First-principles data

At the r2SCAN+rVV10 level, a Gd-on-Al substitution (Gd_Al) in ordered Ga0.5Al0.5Sb (P-4m2) (an ordered alloy) shows a nearest-neighbour Gd–Ga distance, charge state 0 of 2.96 Å and a gadolinium displacement from the lattice site in the 0 charge state of 2.31 Å.